Compound	Space group	Method	Result
MgVO$_3$ (magnesium vanadium oxide)	Cmcm, #63	Boltzmann equation in r2SCAN+U	off-diagonal share of the phonon thermal conductivity at 300 K in an r2SCAN+U BTE calculation 2.51 %; mean relative phonon linewidth at 300 K (BTE, r2SCAN+U) 1.66 %
CaTiGeO$_5$	C2/c, #15	Boltzmann equation in r2SCAN	off-diagonal fraction κ$_{OD}$/κ$_L$ at 300 K (BTE, r2SCAN) 35.53 %; κ$_{ph}$ anisotropy ratio (max/min, 300 K, r2SCAN-BTE) 1.37; r2SCAN BTE phonon thermal conductivity κ$_{ph}$ in the direction of poorest heat conduction at 300 K 2.19 W/(m K); r2SCAN average phonon linewidth-to-frequency ratio at 300 K 6.1 %; Tr(κ$_L$)/3 at 300 K from DFT (r2SCAN) and the Boltzmann transport equation 2.66 W/(m K)